DFT results

[optB88-vdW//rev-vdW-DF2] reaction cymene* + O* → cyclo[C(C(CH3)2)CHCHC(CH3)CHCH]* + OH* on Ru(0001), cymene: p-cymene (remark: the same calculation in rev-vdW-DF2 missed its lab check): Ea relative to separately adsorbed reactants = 1.37 eV
[optB88-vdW//rev-vdW-DF2] surface reaction CH3C(CH)O* + O* ⟶ CH3C(C)O* + OH* on the Mo(321) slab (remark: the same calculation in rev-vdW-DF2 missed its lab check): Ea relative to separately adsorbed reactants = 1.35 eV
[r2SCAN+rVV10//rev-vdW-DF2] reaction Rh(cod)(Cp)* + O* → Rh(cyclo[CCHCHCHCH])(cod)* + OH* on Rh(211), cod: 1,5-cyclooctadiene (remark: the same calculation in rev-vdW-DF2 missed its lab check; the slab's lower magnetic state isn't used): Ea relative to separately adsorbed reactants = 1.26 eV
[r2SCAN+rVV10//rev-vdW-DF2] surface reaction CH2CHCHCH2* + O* ⟶ CH2CHCCH2* + OH* on the Ir(211) slab (remark: the same calculation in rev-vdW-DF2 missed its lab check): Ea relative to separately adsorbed reactants = 2.24 eV